Computed values

formula  case  theory  remark  mean ΔE_rxn from zero up to this coverage [eV]  coverage-averaged reaction energy, 1.5 nm⁻² → this coverage [eV]
initially clean α-MoO₃(010) surface after adsorption of 3.1 HF molecules per nm²  reaction HF(g) → HF(surface, split or whole), in-plane supercell area: 1.29 nm2  rev-vdW-DF2//r2SCAN+rVV10  not checked against measurements; the slab may be too thin  -0.37  -0.46